Calculated properties

1. Σ83 (119)[1-10] symmetric tilt grain boundary in fluorite CoSi2: LAK + Landauer transport (remark: the same calculation in r2SCAN missed its lab check on pure metals' clean boundaries; a lower structure may exist) AR 1.31 fΩ m², average reflection probability R 50.7 %, areal Landauer conductance 0.3861 ×10¹⁵ S/m²
2. ordered Hf0.5Zr0.5O2 (space group Pc, #7), fluorine at the oxygen position next to the zirconium vacancy, chemically ordered alloy, most stable configuration at every charge state: DD-r2SCAN (remark: not checked against measurements) lowest principal value of the force dipole tensor at defect charge q = -1, Fermi level at the top of the valence band (positive when it dilates the crystal) -2.9 eV, intermediate principal component of the defect elastic dipole in charge state -1, Fermi energy at the valence-band maximum, positive for a defect that expands the host 7.5 eV, largest principal value of the elastic dipole tensor in charge state -1 with the Fermi level at the VBM (positive for lattice expansion) 15.6 eV
3. gas-phase reaction Ta(NEtMe)5 + HF → TaF(NEtMe)4 + HNEtMe: transition-state theory on PBE0-D3(BJ) (remark: not checked against measurements; the reactants first form a complex; the barrier from the reactants' complex may be much higher) log10(k_obs/s⁻¹) under pseudo-first-order conditions, 100 Pa co-reactant, 200 °C 3.6, log10(k_obs/s⁻¹) under pseudo-first-order conditions, 100 Pa co-reactant, 300 °C 3.2, log10(k_obs/s⁻¹) under pseudo-first-order conditions, 100 Pa co-reactant, 400 °C 3.0
4. amorphous InGaZnO4, Zn atom (bonded to 5 O; to 4 O without the defect; 3.76 Å from the defect) at interstitial H (charge +1; as a hydroxyl; nearest metals Zn at 2.3 Å, In at 2.5 Å, In at 2.6 Å, Ga at 2.8 Å and Zn at 3.0 Å): LAK on r2SCAN geometries (remark: such values missed their lab check; a learned potential made the glass) ⁶⁷Zn NMR quadrupolar coupling parameter C_Q 19.1 MHz
5. the gas-phase dissociation InH2Ph → InH2 + Ph: CCSD(T)//ωB97X-D3(BJ) (remark: not checked against measurements) D_0 3.26 eV
6. dication [GaBr(H2O)5]²⁺ in water, singlet octahedral complex: B3LYP-D4/C-PCM with 12 explicit outer waters mean Ga–Br bond distance 2.459 Å, average Ga–OH₂ bond length 2.022 Å, hydrogen-bond number N_HB (donor: solute, acceptor: outer waters) 9, count of accepted hydrogen bonds from outer-sphere water 1
7. N-doped monoclinic HfO2 (P21/c) with N on 3.12% of anion sites and charge-compensating vacancies on 1.56% of O sites, epitaxially constrained to the polar phase's +2% biaxially strained (001) plane, in its own most stable orientation, Hf32O61N2 cell: DFT (r2SCAN) (remark: not checked against measurements) average low-frequency dielectric constant at constant strain 17.7, clamped out-of-plane static permittivity, with the long and twofold axes both in the film plane 19.6, average high-frequency dielectric constant ε_∞ 4.61, lowest eigenvalue of the clamped static dielectric tensor 15.2, intermediate principal component of the static permittivity tensor (clamped) 18.2, highest principal static relative permittivity at constant strain 19.6
8. ionizing collision of an electron with a free SnF3Cl molecule producing SnF3 + Cl⁺ + 2e: r2SCAN-D4//ωB97X-D3(BJ) (remark: not checked against measurements) thermodynamic energy threshold E_thr at 0 K 16.51 eV
9. adlayer of acac on Si-terminated PtSi(011) (axes b < a < c), 1.58 nm² cell, acac: acetylacetonate: rev-vdW-DF2 (remark: not checked against measurements; the program warned about an electronic state) integral formation energy per adsorbate at 2.5 nm⁻² coverage, vs. CH4(g), H2O(g) and H2(g) 3.42 eV
10. short-circuited W(111)/ZrO2(111)/W(111) capacitor with the film in the ferroelectric Pca2_1 phase, 6 cation monolayers, bcc tungsten epitaxially strained to the film, atomically sharp interfaces, single domain, P measured from cubic fluorite: TASK on r2SCAN+rVV10 geometries (remark: not checked against measurements; the electrode is strained by up to 7.2%) out-of-plane electric field in the film (negative when opposite to the polarization) 1.1 MV/cm
11. reaction Co(Me-amd)2* → Co(Me-amd)* + Me-amd* on Co/Si-terminated CoSi(100), Me-amd: N,N'-dimethylacetamidinate: optB88-vdW//rev-vdW-DF2 (remark: this method puts whole depositions too far uphill) surface reaction energy ΔE, each adsorbate in its own cell -0.17 eV
12. a-InGaO (In:Ga = 3:1), O atom (neighbours In at 2.09 Å (which has 6 O), In at 2.09 Å (6 O), In at 2.19 Å (6 O); 2.58 Å from the defect) at interstitial H (charge -1; as H on metal; nearest metals Ga at 1.5 Å, In at 2.3 Å, In at 2.5 Å, In at 3.3 Å and Ga at 3.4 Å): r2SCAN ΔSCF (remark: not checked against measurements; a learned potential made the glass; usually not the lowest form at this charge; includes a lasting rearrangement of the glass; without the cell's charged background, about 0.2 eV higher per unit of positive charge) O 1s binding energy relative to the average for oxygen in the defect-free film -0.98 eV
13. tetragonal (P42/nmc) ZrO2 with Y on 12.5% of the cation sites and compensating vacancies on 3.12% of the O sites, with the dopants filling adjacent cation planes in turn, normal to the polar phase's a axis, stress-free, Zr28Y4O62 cell: DFT-PBEsol shortest lattice parameter of the pseudocubic cell 5.099 Å, intermediate pseudocubic lattice constant 5.126 Å, largest pseudocubic lattice parameter 5.156 Å
14. Al(C2H5)F2 adsorbed on Al-terminated Al3Ti(110): rev-vdW-DF2 ΔE_ZPE,ads 0 eV, Bader charge on the adsorbate (net) -1.03 e, adsorption-induced work function shift Δφ for a surface area of 1.4 nm² per adsorbate 0.14 eV, highest harmonic wavenumber of the adsorbate 2966 cm⁻¹
15. a-Hf2Si2O5N2, reaction Si-N + H2O → Si-OH + H-N of one molecule with one Si-N bond, at one 1.78 Å bond picked for a low transition state and for a low product, with the attacked Si bonded to 3 O and 1 N, and the leaving N to 3 Si at angles of 116° and 120° to the bond: r2SCAN on r2SCAN+rVV10 geometries (remark: barely checked against measurements; a learned potential made the glass; probably about 0.2 eV too low, to judge by coupled cluster on molecules; the search is unsure in glasses with a metal) saddle-point energy (isolated molecule + pristine glass taken as zero) -0.01 eV, E_TS − E(lowest state of the molecule beside the bond) 0.17 eV
16. aqueous conversion of [MoO2(C4H4O6)(OH)(H2O)]⁻ (distorted octahedral, singlet, ligand bound by 1 alcohol O and 1 carboxyl O, protonated at alcohol O and carboxyl O) to [MoO2(C4H4O6)(OH)]⁻ (octahedral, singlet, ligand bound by 1 alcohol O and 2 carboxyl O, protonated at alcohol O and carboxyl O), balanced by liquid water; ligand, in any protonation state: L-tartrate: PBE0-D3(BJ)/SMD//B3LYP-D4 with no outer waters (remark: not checked against measurements) standard Gibbs free energy change at 25 °C -3.3 kJ mol⁻¹
17. gaseous MgH(iPr), name: hydrido(isopropyl)magnesium: ωB97M-V//ωB97X-D3(BJ) change in cation energy upon geometry optimization from the neutral structure -0.62 eV
18. Si2N2O (disilicon dinitride oxide) (space group Cmc21, #36), oxygen vacancy next to a hydrogen interstitial defect, charge -1, C1 symmetry, local vibrational mode: the highest of 2, mainly a stretch of Si-H: DFT (r2SCAN) harmonic vibrational wavenumber 1863 cm⁻¹, harmonic vibrational frequency of the deuterated defect (H → D) 1336 cm⁻¹, harmonic frequency with one ²⁸Si atom 1.55 Å from the defect's H replaced by ³⁰Si 1861 cm⁻¹
19. BN (space group F-43m), intrinsic stacking fault on (111), under 3% tensile strain along the plane's normal, counting the work against that constant stress: HSE06 on r2SCAN geometries (remark: not checked against measurements) fault energy per unit area 113 mJ/m²
20. bare Mo(110), reaction MoO2Cl2 → MoO2Cl* + Cl* at a full inhibitor layer of CF3COOH (bound by CF3COOH → C2OF3* + O* + ½ H2; 3.9 per nm²), 1.54 nm² cell: r2SCAN+rVV10 (remark: not checked against measurements) reaction energy from the separated reactants to the adsorbed products -0.77 eV
21. bare Si(001) slab with the (2×1) reconstruction, band of the wag of SiH2 bonded to two Ge (one mode per cell) at the reacting site after the step SiH2(g) → SiH2* (at neighbouring atoms of two dimers in one row (bare Ge and bare Ge)), 2.4 nm² surface cell: DFT-PBEsol (remark: the product may have lower forms) ω_harm 594 cm⁻¹
22. amorphous In-Ga-Zn oxide (In:Ga:Zn = 1:2:1), O atom (bonded to 1 In, 1 Ga and 1 Zn; 2.27 Å from the defect) at an O vacancy holding one H (charge -1; as H on metal; the missing O was bonded to 2 In and 1 Ga; nearest metals Ga at 1.6 Å, In at 1.9 Å, In at 2.3 Å, In at 3.2 Å and Zn at 3.3 Å): HSE06 on r2SCAN geometries (remark: such values missed their lab check; a learned potential made the glass; metals trap two of the electrons, and in HSE06 such forms are almost never as stable as charge +1) oxygen-17 quadrupolar coupling C_Q 5.52 MHz
23. reaction SiF2(NH2)2(g) + e⁻ → SiF2(NH2)(g) + NH2⁺(g) + 2e⁻: ωB97M-V//ωB97X-D3(BJ) (remark: not checked against measurements) thermodynamic energy threshold E_thr at 0 K 16.21 eV
24. BaTiO3(001) thin-film capacitor (polar tetragonal P4mm phase) with TiN(001) electrodes at zero bias (short circuit), 17 cation planes thick, ending in TiO2, rock-salt TiN strained to fit the film, abrupt single-domain model: r2SCAN+rVV10 (remark: this method missed its lab check; the electrode is strained by up to 6.1%; carriers spilled into the film in r2SCAN+rVV10, so barriers and fields reflect a pinned band edge, not the interface; includes any change in the interface's bonding) change in electron Schottky barrier height on polarization reversal (P away from minus toward the electrode) 0.18 eV, n-type SBH difference between polarization states (away from minus toward the electrode, scaled to large film thickness) 0.23 eV, effective screening length λ_eff 0.029 Å